r2SCAN with a full core hole run on In-Ga-Zn oxide (amorphous, 2:3:1 metal atomic ratio), O atom (neighbours Zn at 1.98 Å (which has 4 O), In at 2.11 Å (5 O), In at 2.11 Å (6 O)), non-defective cell, melt-quench realization 8, spectrum broadened by 1 eV, photon energies calibrated using the experimental ZnO peak (remark: not checked against measurements; a learned potential made the glass) finished: oxygen K-edge photoabsorption cross section at peak 1 of 5 = 0.97 Mb, O K-edge absorption cross section at the 2nd of 5 peaks = 0.74 Mb, O K-edge XANES intensity at the top of peak 3 of 5 (as a cross section) = 0.71 Mb, O K-edge absorption cross section at the 4th of 5 peaks = 0.56 Mb, O K-edge absorption cross section at the 5th of 5 peaks = 0.38 Mb
r2SCAN with a full core hole run on In-Ga-Zn oxide (amorphous, 3:1:2 metal atomic ratio), O atom (neighbours Zn at 1.92 Å (which has 4 O), In at 2.03 Å (5 O), In at 2.11 Å (6 O)), non-defective cell, melt-quench realization 6, spectrum broadened by 1 eV, photon energies calibrated using the experimental ZnO peak (remark: not checked against measurements; a learned potential made the glass) finished: oxygen K-edge photoabsorption cross section at peak 1 of 3 = 0.85 Mb, O K-edge absorption cross section at the 2nd of 3 peaks = 0.92 Mb, O K-edge XANES intensity at the top of peak 3 of 3 (as a cross section) = 0.34 Mb